Computed values

| formula | symmetry | system | functional | remark | E_strained − E_unstrained [meV atom⁻¹] |
|---|---|---|---|---|---|
| Hf₂SnS₅Se | P3m1, No. 156 | +3% (0001) biaxial strain | r²SCAN+D3(BJ) | doubtful: two programs disagree under rev-vdW-DF2 | 20.19 |